| Compound | Space group | Method | Remark | Result | observed |
|---|---|---|---|---|---|
| rutile hafnium dioxide | - | DFT-PBE | doubtful: it includes the strain energy of another functional's geometry | energy relative to the anatase structure 26.96 meV/atom | - |
| niobium(IV) carbide | No. 187 | SCAN | doubtful: it includes the strain energy of another functional's geometry | energy of formation -0.2 eV/atom | NbC (fcc, Fm-3m): formation enthalpy = -140.6 kJ/mol, or -0.7286 eV/atom (298 K) |